First-principles data

When a Zr substitutional in beta-Co (1 out of 27) is calculated with r²SCAN (remark: doubtful), the M_tot per cell is 44.78 Bohr magnetons.